First-principles data

K2O18Te4U3 [P-1] / r²SCAN / G 29.4 GPa / elastic modulus 71.7 GPa / Poisson ratio 0.22 / mass per unit volume 6.10 g/cm³ / bulk modulus 39.8 GPa / elastic anisotropy (universal index) 1.4